DFT results

When PdGeO4 [Cmmm] is calculated with r²SCAN, the ρ is 6.73 g/cc, the energy relative to the most stable decomposition products is 40 meV per atom, the cohesive energy of the solid is 4.29 eV per atom and the D(E_F) is 0.05 per eV per atom.

We ran r2SCAN+U on LaNiInRuO6 [P2/c, monoclinic] and found that its ρ is 7.07 g/cc and its energy relative to the most stable decomposition products is 72 meV per atom.

We ran r²SCAN on Ti7B10C2 [P-6m2, hexagonal] and found that its ρ is 4.60 g/cc, its energy relative to the most stable decomposition products is 7 meV per atom, its cohesive energy of the solid is 6.87 eV per atom and its D(E_F) is 0.12 per eV per atom.

We ran r2SCAN+U on Y3GaO6 [R-3, rhombohedral] and found that its ρ is 5.34 g/cc.

When Rb2AuSn [I-4c2] is calculated with r²SCAN, the ρ is 5.26 g/cc, the energy relative to the most stable decomposition products is 50 meV per atom and the cohesive energy of the solid is 2.34 eV per atom.

When CoSn2Si2 [C2/m, monoclinic] is calculated with r²SCAN, the ρ is 6.06 g/cc, the energy relative to the most stable decomposition products is 95 meV per atom, the cohesive energy of the solid is 4.26 eV per atom and the D(E_F) is 0.33 per eV per atom.

When GdZn3O4 [P2_1/m, monoclinic] is calculated with r²SCAN, the ρ is 6.53 g/cc, the energy relative to the most stable decomposition products is 78 meV per atom, the cohesive energy of the solid is 4.58 eV per atom and the D(E_F) is 0.02 per eV per atom.

When SiTeS4 [C222_1, orthorhombic] is calculated with r2SCAN+rVV10, the ρ is 2.87 g/cc, the energy relative to the most stable decomposition products is 112 meV per atom and the cohesive energy of the solid is 3.54 eV per atom.